At the r²SCAN+rVV10 level, dehydroxylated pyrophyllite (Al2Si4O11) [P-1] shows an exfoliation energy (E_exf) of 15.0 meV/Å².
According to r²SCAN+rVV10, ScInTe3 [Cmc21] has an exfoliation energy (E_exf) of 16.5 meV/Å².
According to r²SCAN+rVV10, Gd2SnI2 [R-3m] has an exfoliation energy (E_exf) of 13.3 meV/Å² and a non-dispersion part of the exfoliation energy of 1.9 meV/Å².